First-principles data

Formula & Symmetry & Theory & Remark & Lowest plasmon energy (best-conducting or mean polarization) [eV] \\
\hline
cubic Sr$_2$NiPdH$_6$ & Fm-3m, cubic & r2SCAN, for the best-conducting or the mean polarisation & above a zero of ε1 at 2.06 eV that is too damped to count & 12.63 \\